First-principles data

Crystal, Space group, Theory, Result
Mn2Se3, C2/m, r2SCAN, "electrons per atom (filled shells, Mn 3d) 5.3; band centre from the Fermi level (filled shells, Mn 3d) -3.69 eV; electrons per atom (filled shells, Se 4p) 4.7; band centre from the Fermi level (filled shells, Se 4p) -3.24 eV"
C8H6O6Pb, P-1, r2SCAN+rVV10, elastic constant (C11) 30.0 GPa; elastic constant (C12) 19.2 GPa; elastic constant (C13) 15.5 GPa; elastic constant (C22) 80.5 GPa; elastic constant (C23) 32.2 GPa; elastic constant (C33) 106 GPa
SnNa3RbO4, I41/a, r2SCAN, field gradient Vzz (Rb) -3.97 ×10²¹ V/m²; field gradient's asymmetry (Rb) 0.92; quadrupole coupling size (Rb) 12.8 MHz; highest NQR line (Rb) 7.25 MHz; field gradient Vzz (Sn) 3.92 ×10²¹ V/m²; field gradient's asymmetry (Sn) 0.67
Rh4SmB4, P42/nmc, r2SCAN, elastic constant (C11) 438 GPa; elastic constant (C12) 142 GPa; elastic constant (C13) 148 GPa; elastic constant (C33) 412 GPa; elastic constant (C44) 74.8 GPa; elastic constant (C66) 103 GPa